{"compound": "4H-silicon carbide", "space_group": "P6₃mc, no. 186", "system": "complex of interstitial hydrogen and an oxygen atom occupying a carbon lattice site, 4H host, defect of charge -1 at the C site having 4 Si atoms 1.89 Å away", "method": "r2SCAN", "remark": "such values missed their lab check", "initial-state C 1s core-level shift ΔEB with respect to the perfect crystal for the atom at 2.3 Å from the defect centre [eV]": -0.62, "C 1s binding energy shift from the defect-free crystal in the initial-state approximation, for one atom 2.6 Å from the defect centre (lower value of 2 site types at this distance) [eV]": -0.48, "initial-state chemical shift of the carbon 1s binding energy, referenced to the perfect lattice, for the atom with the higher value of 2 distinct kinds lying 2.6 Å from the centre of the defect [eV]": -0.31, "initial-state C 1s core-level shift ΔEB with respect to the perfect crystal for the atom at 2.9 Å from the defect centre [eV]": -0.58, "initial-state C 1s core-level shift ΔEB with respect to the perfect crystal for the atom at 3.0 Å from the defect centre [eV]": -0.65, "initial-state C 1s core-level shift ΔEB with respect to the perfect crystal for the atom at 3.1 Å from the defect centre [eV]": -0.47}